La3NOS2 (1 1 0) surface (C2/m), 7.8 Å slab; r2SCAN+D3(BJ); CBM depth below vacuum: 1.5 eV
orthorhombic SnCaO3 (1 0 0) surface, 8.5 Å slab; LDA (remark: doubtful: it includes the strain energy of another functional's geometry); E_surf: 1.6 J m⁻²
CdGeTeO6 (P312); PBEsol (remark: doubtful); hole eff. mass (directional harmonic avg.): 1.205 m_e
Ru3BiO6 (R3), neutral Vac(O) (4-fold site), 30-atom supercell; OFR2; DOS within ~0.4 eV of EF: 0.653 states/eV per atom
Al4CuCo2Ru (C2/m); PBEsol; DOS within ~0.4 eV of EF: 0.407 states/eV per atom
CrMoTa2N4 (P-6m2); PBEsol; DOS within ~0.4 eV of EF: 0.443 states/eV per atom
TiZnO3 (0 1 0) surface (Cmc21), 13.7 Å slab; HISS; calculated min. direct gap: 4.756 eV; vs experiment: bulk TiZnO3 (R-3): band gap 3.1 eV
ordered Mg0.125Zn0.875S0.625Se0.375 (Cm), neutral Vac(Se) (site 3 of 3), 32-atom supercell; HSE06; calculated largest energy gap near the Fermi level: 2.503 eV; calculated ε(lowest unoccupied) − ε(highest occupied): 2.503 eV
ordered MgSe0.5Te0.5 (1 1 0) surface (I-42d), 4.4 Å slab; MACE-MPA-0 (machine-learned potential); E_surf: 0.3 J m⁻²
PdRh8 (I4/mmm); HSE06; calculated energy gap: 0.0 eV
Sc3S2 (R-3m); LDA; DOS within ~0.2 eV of EF: 0.991 states/eV per atom
Ir3Rh (Fmmm); r2SCAN; volume per atom: 14 Å³ per atom